| Crystal | Space group | Theory | V–neighbour distance averaged over the 2 closest atoms [angstrom] |
|---|---|---|---|
| ZrV2GaN | Cmcm | r2SCAN | 2.015 |